Calculated properties

crystal & space group & system & functional & remark & result \\
\hline
EtSH adsorbed on fluorinated wurtzite ZnO(0001), with 5.6 bridging F per nm² & - & coverage 0.92 per nm², intact & r2SCAN+rVV10 & the slab has an unscreened polarization field; a bond of the surface opens & shortest bond from adsorbate S to surface Zn 2.45 Å; shortest hydrogen bond (S-H···F, from the adsorbate's H to the acceptor) 1.97 Å; largest change in S-H bond length on adsorption 0.010 Å \\
an O vacancy with added NH near the interface of orthorhombic Hf0.5Zr0.5O2(100) on amorphous Al2O3 & - & 0.0 Å into the amorphous Al2O3 from interface 1 & r²SCAN & one site in one model; a lower structure may be missing; the passivant doesn't stay bonded at the defect; not checked against measurements & binding energy (positive if bound) relative to a free NH radical (charge +2 before and after) 1.83 eV; binding energy (positive if bound) relative to a free NH radical (Fermi level at the VBM of orthorhombic Hf0.5Zr0.5O2) 3.34 eV \\
(101) surface of α-cristobalite SiO$_{2}$ with 4.9 Q³ silanols per nm² & - & reaction In-O-H* + GaMe3 → In-O-GaMe2* + CH4 (next cycle's ligand exchange; following O-H* + InMe3 → O-InMe2* + CH4 and then O-InMe2* + H2O → O-InMe(OH)* + CH4 and then O-InMe(OH)* + H2O → O-In(OH)2* + CH4; the grafted In is bonded to one O and one OH of the surface), calculated in a cell of 1.63 square nanometers & HSE06-D3(BJ)//r2SCAN+rVV10 & the saddle covers only a later part of the step; the starting surface has a lower form & calculated gap of the thin slab with its surface states (at the transition state) 4.78 eV \\
polar Pca2₁ phase of HfO$_{2}$ with 6.25 cat.% Ca and 12.5 cat.% Nb & - & zero external stress, single Hf$_{26}$Nb$_{4}$Ca$_{2}$O$_{64}$ SQS cell, concerted ferroelectric switching by O migration across the cation layers via Pbcm & LDA & not checked against measurements & switching barrier 143.7 meV per formula unit; energy of the reversed state relative to the start, with the dopants left in place 2.7 meV per formula unit; spontaneous polarization (half the charge switched along c) 68.8 μC/cm² \\
the aqueous cleavage of the Si-O bond of Si(OSiH3)2(CH3)-OSiH3 (a cluster model of a low-k organosilicate) by water (helped by F⁻) & - & 3 further explicit waters, etchant at 1 mol/L, associative path & ωB97M-V/C-PCM//B3LYP-D4 & this method missed its lab check; the change with temperature is unreliable & log10 of the Eyring rate per bond in s⁻¹ (80 °C, 1 mol/L of etchant) -2.3 \\
trimolybdenum silicide & Pm$\bar{3}$n & Hf impurity, chemical potentials bounded by the elemental phases or spontaneous vacancy formation, competing compounds not considered & r²SCAN & this method missed its lab check & equilibrium activation energy of diffusion by Mo vacancies, from its most stable site (Mo-rich) 5.40 eV; equilibrium activation energy of diffusion by Mo vacancies, from its most stable site (Si-rich) 4.96 eV \\
dissociative (e,2e) ionization of gas-phase Fe(CO)$_{4}$(PF$_{3}$) to PF$_{3}$⁺ and neutral Fe(CO)$_{4}$ & - & - & r2SCAN-D4//ωB97X-D3(BJ) & not checked against measurements; the double hybrid and the other functionals disagree; a ground state's spin is unsure & thermochemical threshold energy at 0 K 12.80 eV \\
Fd-3m Ge with [Ti_Ge] = 1.4×10²¹ cm⁻³ (3.12% of lattice sites) & - & neutral dopants arranged periodically, cell fixed to the undoped r2SCAN cell & r²SCAN & - & mean linear lattice strain if the cell were freed 0.332 %; linear lattice strain per dopant density 2.43 Å³ \\
ordered Mg$_{0.25}$Zn$_{0.75}$Se & P$\bar{4}$3m & Si replacing Se, chemically ordered alloy & DD-RSH-CAM & - & zero phonon line (hole capture at charge -1) 1.86 eV; relaxation energy (hole capture at charge -1) 0.45 eV; mean phonon energy (hole capture at charge -1) 26 meV; lower bound on the Huang Rhys factor (hole capture at charge -1) 17.2; classical barrier to nonradiative capture (hole capture at charge -1) 1.10 eV; emission peak if radiative (hole capture at charge -1) 1.41 eV \\
a-GaZnO (Ga:Zn = 1:1) & - & Ga atom (with a share of the trapped electrons; neighbours O at 1.91, 1.92 and 2.05 Å; nearest metal Zn at 2.42 Å; 4.29 Å from the defect) at interstitial H (charge -1; as a hydroxyl; nearest metals Zn at 2.4 Å, Zn at 2.5 Å, Ga at 2.6 Å, Ga at 2.7 Å and Zn at 2.7 Å) & LAK on r2SCAN geometries & such values missed their lab check; a learned potential made the glass; metals trap two of the electrons; includes a lasting rearrangement of the glass & quadrupole coupling C_Q of ⁷¹Ga -26.1 MHz; field-gradient asymmetry η 0.63 \\
ordered Hf$_{0.5}$Zr$_{0.5}$O$_{2}$ & Pc & N replacing O, O site, CN = 2 Hf + 2 Zr, ⟨d⟩ = 2.19 Å, M = 1 μB (q = +4) and 0 μB (q = +3) & DD-r2SCAN & it has rearranged away from the named sites; one charge is never the lowest (negative U); the host also self-traps holes; such barriers missed their lab check, and real ones can be far lower & Marcus capture barrier (hole capture at charge +3) 0.00 eV \\
amorphous phase of In-Ga-Zn-O with 1:4:1 cation stoichiometry & - & Ga atom (neighbours O at 1.87, 1.88, 1.94 and 2.22 Å; H at 1.73 Å; nearest metal Zn at 2.99 Å; 1.73 Å from the defect) at an O vacancy holding two H (charge +2; as one H on metal and a hydroxyl; the missing O was bonded to 1 In, 1 Ga and 1 Zn; nearest metals Ga at 2.0 Å, In at 2.2 Å, Zn at 2.2 Å, Ga at 3.2 Å and Ga at 3.8 Å) & HSE06 on r2SCAN geometries & such values missed their lab check; a learned potential made the glass & quadrupole coupling C_Q of ⁷¹Ga -21.8 MHz; field-gradient asymmetry η 0.86 \\